Simulation summary

| Crystal | Space group | Functional | Remark | Total-energy difference E − E_I4mm [meV atom⁻¹] |
|---|---|---|---|---|
| BiSnAu | R3̄m | hybrid DFT (HSE06) | doubtful: it includes the strain energy of another functional's geometry | -26.39 |
| HfTiAg | P4/nmm | vdW-DF | doubtful: it includes the strain energy of another functional's geometry | 85.54 |
| GaPtMg | P6̄m2 | HSEsol | doubtful: it includes the strain energy of another functional's geometry | -22.37 |